First-principles data

HSE06 gives a neutral Ni antisite on the vanadium site in NiV₂F₁₂ (space group P-1, no. 2) (45 atoms per supercell, pure elements as reference) (remark: doubtful: it includes the strain energy of another functional's geometry) a formation energy of 10.20 eV.